First-principles data

crystal	space group	theory	remark	result
PdMn3O7	P21/m, no. 11	PBE+U	-	length of lattice vector a 6.250 Å; cell length b 3.698 Å; c 10.61 Å; β angle of the conventional unit cell 95.10 deg
ZnSiN2	P3m1, no. 156	DFT (PBE)	doubtful	formation enthalpy -0.45 eV atom⁻¹